With RPBE, we obtain for a Si dangling bond backed by two O and one Si near the SiO2/Si(111) interface (1.4 Å into the amorphous SiO2 from interface 1, total charge 0, reaction: Si• + H2 → Si-H + H) (remark: one path at one site in one model; the released atom ends up bonded, not free; an end point may not be fully relaxed; more than one step, with one saddle converged; the same calculation in HSE06 missed its lab check) a barrier for the forward reaction of 0.56 eV.

Calculations on tricarbonyl(2,3-dimethylbutadiene)ruthenium adsorbed on a full inhibitor layer of acetic acid (bound by AcOH → C2H3O2* + ½ H2; 7.6 per nm²), less one molecule per cell, on bare ruthenium(0001) (1.57 nm² supercell, gas pressure 10 Pa) with transition-state theory on optB88-vdW//r2SCAN+rVV10 (remark: not checked against measurements; with estimated vibrations) yield a log10 of the fractional coverage of physisorbed or chemisorbed intact molecules in equilibrium with the gas at 250 °C, not counting reactions of -9.2.